Simulation summary

formula, system, functional, La-N distance (center to ligand) [Å], smallest N-La-N angle [degrees], largest N-La-N angle [degrees]
gaseous La(NCO)3, name: tris(isocyanato)lanthanum, ωB97X-D3(BJ), 2.310, 117, 118